First-principles data

germanium, sodium in an interstitial position, q = +1, without phonon-carrier scattering | PBEsol (partly with r2SCAN force constants) + T-matrix and Boltzmann transport (remark: the same calculation in r2SCAN missed its lab check on dopants that give free carriers; the host's gap nearly or wholly closes in this functional) | critical defect concentration for a 10% drop in κ$_{L}$ at 300 K: 3.6e+19 per cm³ | critical defect concentration for a 50% drop in κ$_{L}$ at 300 K: 9.4e+20 per cm³